Computed values

formula; space group; case; method; result
tetragonal PbCu7; I4/mmm, No. 139; -; r2SCAN; "density of states N(E) averaged over approximately E_F ± 0.2 eV 0.302 states/eV per atom; Hill shear modulus 27.92 GPa; E_VRH 78.01 GPa; C11 175.1 GPa; C12 83.06 GPa; C13 121.8 GPa"
trigonal W2HfSe8; P-3m1, No. 164; -; r2SCAN+D3(BJ); directionally averaged hole effective mass (harmonic mean) 0.559 m_0
trigonal magnesium fluorotitanate; P-31c, No. 163; -; r2SCAN; "unit-cell parameter a 4.930 angstrom; length of lattice vector c 9.137 angstrom; density 3.214 g/cm3; mean nearest-neighbour distance 1.891 angstrom"
HfTaTeSSe2; Pm; +2.4% biaxial strain in the (001) plane; HSE12; calculated band gap 0.0 eV
tetragonal SnMgNa2S4; I-42m, No. 121; -; LDA; average electron effective mass 0.29 m_0
orthorhombic Cd3MgO4; Cmmm, No. 65; Imma atomic arrangement; HSE06; relative energy vs. Cmmm ordering 0.000 meV atom⁻¹
orthorhombic Gd3SbO7; Cmcm, No. 63; -; PBEsol; maximum spin magnetic moment on a single atom 6.778 μ_B
CuPt-ordered Ga2PAs; -; -; GLLB-SC; directionally averaged hole effective mass (harmonic mean) 0.180 m_0